| crystal | space group | method | result |
|---|---|---|---|
| orthorhombic SrCaGa4O8 | No. 44 | r²SCAN | formation enthalpy -2.40 eV per atom |
| cubic Rb2SbBr6 | No. 225 | r2SCAN+rVV10 | minimum Sb–Br interatomic distance 2.68 Å; minimum Rb–Br interatomic distance 3.75 Å |
| tetragonal Rh5AuGa4 | No. 123 | r²SCAN | reflectivity at 450 nm 49 %; reflectivity at 550 nm 52 %; reflectivity at 633 nm 50 %; reflectivity at 650 nm 50 % |
| tetragonal CsK2Ag2Cl7 | No. 139 | r2SCAN+rVV10 | Re(ε) at 633 nm 0.06; imaginary dielectric function ε2(633 nm) 0.67 |
| triclinic C34H28O2 | No. 2 | r2SCAN+rVV10 | C 2p orbital occupancy per atom 2.8; normalized first moment of the occupied C 2p projected density of states about the VBM -4.29 eV; H 1s orbital occupancy per atom 0.7; normalized first moment of the occupied H 1s projected density of states about the VBM -5.31 eV; O 2p orbital occupancy per atom 4.6; normalized first moment of the occupied O 2p projected density of states about the VBM -3.18 eV |
| orthorhombic Rb2LiTaSe4 | No. 70 | r2SCAN+rVV10 | formation enthalpy -1.28 eV per atom |
| cubic Ru2AlGe | No. 225 | r²SCAN | partial DOS of Ru 4d states at EF per eV and Ru atom 0.73; partial DOS of Al 3p states at EF per eV and Al atom 0.10; partial DOS of Ge 4s states at EF per eV and Ge atom 0.052; partial DOS of Ge 4p states at EF per eV and Ge atom 0.10 |
| rhombohedral ordered Sr0.5Ca0.5Sn3 | No. 166 | r²SCAN | average volume of strontium atoms by Bader partitioning 20.0 Å3; average volume of calcium atoms by Bader partitioning 15.4 Å3; average volume of tin atoms by Bader partitioning 32.4 Å3 |
| monoclinic Ba2ZnSi | No. 11 | r²SCAN | partial DOS of Ba 5d states at EF per eV and Ba atom 0.36; partial DOS of Zn 3d states at EF per eV and Zn atom 0.003; partial DOS of Si 3p states at EF per eV and Si atom 0.23 |
| rhombohedral Cs2KNpCl6 | No. 166 | HSE | theoretical Eg^dir 3.67 eV |
| orthorhombic ordered YGa0.5Al1.5 | No. 25 | r²SCAN | average net Bader charge per Y atom 1.47 e; average net Bader charge per Ga atom -1.89 e; average net Bader charge per Al atom -0.35 e |
| triclinic NbSeSBr2 | No. 2 | HSE | theoretical bandgap energy 2.28 eV |
| monoclinic C14H24Si2 | No. 12 | r2SCAN+rVV10 shifted to the HSE06 gap | 589 nm index of refraction with vibration direction approximately normal to (100) 1.67; index of refraction along b at a wavelength of 589 nm 1.69; principal index of refraction at λ = 589 nm with vibration direction 8° from c 1.69 |
| FeRh3Ga4 | P4/mmm | r²SCAN | Fe 3d orbital occupancy per atom 6.8; normalized first moment of the occupied Fe 3d projected density of states about EF -2.51 eV; Rh 4d orbital occupancy per atom 8.4; normalized first moment of the occupied Rh 4d projected density of states about EF -3.09 eV; Ga 4s orbital occupancy per atom 1.0; normalized first moment of the occupied Ga 4s projected density of states about EF -8.04 eV |
| monoclinic Ca3Ru2O7 | No. 13 | r²SCAN | magnetization 0.32 T; spin polarization at the Fermi level -100 % |
| orthorhombic La2PtSi3 | No. 69 | r²SCAN | theoretical Eg^SOC 0.00 eV |